crystal; case; method; remark; combined formation (lowest) and long-range migration energy, E_f + Eb, in the +1 charge state [eV]
interstitial H in a-InGaZnO4 cooled at a rate of 3 K ps⁻¹; 168-atom supercell, sample 1, EF at the CBM, referenced to ½H2; HSE06 (relaxed in HSE06); "a learned potential made the glass; the activation energy is too high, to judge by measurements; corrected for the glass's own relaxation"; 0.45